First-principles data

Al2 Fe1 Ir1 [Fm-3m], Zn-for-Al substitution (ZnAl), 25% Zn-doped; DFT (PBE); mean density of states in a window of roughly ±0.4 eV centred on EF: 0.791 states/eV per atom; spin polarization ratio near the Fermi energy: -67.20 %; net spin magnetisation per cell: 1.953 μ_B; maximum local spin moment: 0.990 μ_B
Pt3S2Se4 [P-3m1], neutral Se-on-Pt antisite (next to 3 S and 3 Se), 36-atom cell; DFT (r2SCAN) (remark: doubtful: the average over energy may be far from the value at the Fermi level itself, and can even change the other way); mean density of states in a window of roughly ±0.4 eV centred on EF: 0.191 states/eV per atom
Hf1 O16 Si4 Sn2 W1 [P-4m2]; DFT (PBE); mean density of states in a window of roughly ±0.4 eV centred on EF: 0.215 states/eV per atom; enthalpy of mixing ΔH_mix from the I-4m2 end members HfSnSi2O8 and WSnSi2O8: 3.533 meV atom⁻¹
Hf1 N5 Zr4 [R-3m], O-for-N substitution (ON) (site 3 of 3), 6.67% O-doped; optB88-vdW; mean density of states in a window of roughly ±0.4 eV centred on EF: 0.339 states/eV per atom
B8 Mo1 W3 [P3m1], Zr-for-W substitution (ZrW) (site 2 of 3), 16.7% Zr-doped; DFT (PBE) (remark: doubtful: the average over energy may be far from the value at the Fermi level itself, and can even change the other way); mean density of states in a window of roughly ±0.4 eV centred on EF: 0.262 states/eV per atom
C2 Nb1 Si1 [R3m], neutral O in an interstitial position (O_i), 28-site supercell; DFT (PBEsol); mean density of states in a window of roughly ±0.4 eV centred on EF: 0.388 states/eV per atom
Si3C2Ge [Pmm2]; DFT (PBE); mean density of states in a window of roughly ±0.4 eV centred on EF: 0.130 states/eV per atom
Ge3 Si2 Sn1 [P3m1], neutral Ge on the Si site (GeSi) (site 1 of 2), 24-site supercell; DFT (LDA); mean density of states in a window of roughly ±0.4 eV centred on EF: 0.077 states/eV per atom
Al2 Bi1 P1 [R-3m], at a (0001) biaxial strain of -1.2%; TPSS; mean density of states in a window of roughly ±0.4 eV centred on EF: 0.382 states/eV per atom
Ag1 Au1 In2 Sn1 [Amm2]; DFT (r2SCAN) (remark: doubtful); mean density of states in a window of roughly ±0.4 eV centred on EF: 0.359 states/eV per atom
P1 W1 [P-6m2], neutral W vacancy (VW), 36-site supercell; DFT (r2SCAN); mean density of states in a window of roughly ±0.4 eV centred on EF: 0.372 states/eV per atom
hcp Al [P63/mmc], In substituting for Al, 3.12% In; DFT (r2SCAN); mean density of states in a window of roughly ±0.4 eV centred on EF: 0.375 states/eV per atom